[r2SCAN] Ag2CuP2O7 (C2/c): b-axis hole effective mass = 2.1 mₑ, hole effective mass mh* at 19° from the (001) normal = 2.4 mₑ, hole effective mass at 19° from the a axis = 3.3 mₑ
[r2SCAN+rVV10] Se (selenium) (C2/m): mh* (15° from c) = 0.091 mₑ, b-axis hole effective mass = 0.099 mₑ, hole effective mass at 15 degrees from the direction perpendicular to the bc plane = 1.4 mₑ [measured: Se (trigonal, P3121): hole mass = 1.4 m_e (density-of-states)]